| Formula | Space group | System | Functional | Remark | Energy gain upon self-trapping [eV] |
|---|---|---|---|---|---|
| In2S3 | R-3c | self-trapped hole | DFT-r2SCAN | no self-trapped carrier was found | 0.00 |